DFT-r2SCAN run on La-Ni-Rh compound LaNi3Rh2 (space group Cmmm) finished: number of electrons in occupied 5d states per La atom = 2.3, E_F-referenced center of mass of the occupied La 5d partial DOS = -2.70 eV, number of electrons in occupied 4f states per La atom = 0.2, E_F-referenced center of mass of the occupied La 4f partial DOS = -1.74 eV, number of electrons in occupied 3d states per Ni atom = 8.8, E_F-referenced center of mass of the occupied Ni 3d partial DOS = -1.76 eV
DFT-r2SCAN run on Ru-Zn compound Ru4Zn3 (space group I4/mmm) finished: reflectance at 450 nm = 66 %, reflectance at 550 nm = 63 %, reflectance at 633 nm = 61 %, reflectance at 650 nm = 61 %